Computed values

* Cu substituting for Ru at the metastable form of the coincidence interface of RuAl(110) with O-terminated α-quartz SiO2(0001), most stable site, solute coverage 1 atom per 1.26 nm², 10:6 coincidence cell, 0° rotation, SiO2 strained 1.1% and -1%: r2SCAN meta-GGA (remark: an idealized interface, with no sites tried inside the SiO2; the partner has distorted; the clean interface may be only metastable; the host has moments that may be an artifact; the interface was relaxed in a higher electronic state) closest Cu-O separation at the solute atom 2.04 Å, closest Cu-Al separation at the solute atom 2.46 Å, closest Cu-Ru separation at the solute atom 2.50 Å, Bader charge of the copper solute 0.07 e, Hirshfeld magnetic moment of the Cu solute 0.01 μ_B, Voronoi volume VV of solute Cu 17.1 Å³